DFT results

Within HSE, SnGeSi$_{4}$ [Cm] is found to have a calculated bandgap of 0.89 eV. Within HSE, LiYbAg2Sb2 [P-3m1] (+3% biaxial strain in the (0001) plane, other dimensions held) is found to have a calculated bandgap of 0.00 eV.